{"compound": "pristine Ir(111)", "system": "surface Ir atom (bonded to H and 9 Ir, and to C and B of the adsorbate; 0.1 Å above the adsorbate-free surface's top heavy atom) beside reacted BMe3 (split into C2H6B (on Ir) and CH3 (on Ir)), areal coverage of 0.98 per square nanometer", "method": "PBEsol ΔSCF on r2SCAN+rVV10 geometries", "remark": "its lab check passed, but had no case like this; other products may be lower", "Ir 4f7/2 core-electron binding energy (CEBE) from EF on a scale anchored to one measured line [eV]": 60.67, "iridium 4f7/2 core-electron binding energy shift (ΔCEBE) from the same level in the substrate [eV]": -0.14}